With PET-OMAD-S (machine-learned potential), we obtain for Ga2AlP2As (space group #8) an E_form of -0.42 eV atom⁻¹. Calculations on Sc4Y3N7 (space group #160) with PET-OMat-S (machine-learned potential) yield an E_form of -1.84 eV atom⁻¹. Calculations on Sr4PbTeSe4 (space group #87) with r2SCAN yield an E_form of -1.97 eV atom⁻¹. With r2SCAN-L, we obtain for ordered ZrIn0.5Ga0.5 (space group #123) an E_form of -0.45 eV atom⁻¹. Calculations on CaMg2Al2Se6 (space group P1) with r2SCAN+D3(BJ) (remark: doubtful: it includes the strain energy of another functional's geometry) yield an E_form of -1.32 eV atom⁻¹. With SevenNet-l3i5 (machine-learned potential), we obtain for Na2HOCl (space group #11) an E_form of -1.53 eV atom⁻¹. Calculations on MgHg2S3 (space group #156) with r2SCAN+rVV10 (remark: doubtful: it includes the strain energy of another functional's geometry) yield an E_form of -0.71 eV atom⁻¹. Calculations on ZrVP (space group #189) with PBEsol yield an E_form of -1.13 eV atom⁻¹. Calculations on CuBSSe (space group #24) with PBEsol yield an E_form of -0.27 eV atom⁻¹. Calculations on ordered Cd0.5Zn0.5SnSb2 (space group #82) with TM (remark: doubtful: it includes the strain energy of another functional's geometry) yield an E_form of 0.04 eV atom⁻¹. With BEEF-vdW, we obtain for Na5Ge2 (space group #166) an E_form of -0.06 eV atom⁻¹. With PBEsol+D3, we obtain for AgAuS2 (space group #12) (remark: doubtful: it includes the strain energy of another functional's geometry) an E_form of -0.12 eV atom⁻¹.